First-principles data

| Compound | Symmetry | Functional | Density of electronic states g(E) within roughly 0.2 eV on either side of the Fermi level [states/eV per atom] | Average v_F [10⁵ m/s] |
|---|---|---|---|---|
| cubic Ir1 Si1 | Pm-3m, no. 221 | WC | 1.134 | 3.454 |